Calculated properties

An O atom (bonded to 1 Ga and 2 Zn; 3.75 Å from the defect) at an O vacancy holding two H (charge +2; as one H on metal and a hydroxyl; the missing O was bonded to 1 Ga and 2 Zn; nearest metals Ga at 1.8 Å, Zn at 2.5 Å, Zn at 2.8 Å, In at 3.1 Å and Ga at 3.7 Å) in a-InGaZnO4 at a low density of 4.75 g/cm³ was studied in LAK on r²SCAN geometries (remark: such values missed their lab check; a learned potential made the glass), where its quadrupole coupling C_Q of ¹⁷O equals 4.07 MHz.